With PBE+D4, we obtain for zinc-blende CuCl (F-43m, cubic) (-2% strain applied along the [001] axis) an energy relative to the unstrained structure of 0.301 meV atom⁻¹ and a uniaxial stress σ (positive in tension) of -0.235 GPa. Calculations on TiNbN2 (C2/m) (-1.5% uniaxial strain along [010]) with PET-MAD-S 1.6 (machine-learned potential) yield an energy relative to the unstrained structure of 2.241 meV atom⁻¹ and a uniaxial stress σ (positive in tension) of -4.638 GPa.